F-terminated α-quartz SiO2(0001) (9.7 F/nm²), etch step (*O)SiF3 + HF(g) + H2O(g) → *OH + H2O(g) + SiF4(g) (HF breaking the last Si-O back bond, with H2O as the proton's relay; once the site has reacted with 1 HF), 1.44 nm² cell; HSE06-D3(BJ)//r2SCAN+rVV10 with a CCSD(T) cluster correction (remark: not checked against measurements); coadsorption energy E_coads of both reactant molecules (negative = bound): -0.64 eV; net energy change from isolated reactants to isolated products: -0.08 eV; reaction energy from separated reactants to adsorbed products: -1.05 eV; combined desorption energy of the two volatile products: 0.97 eV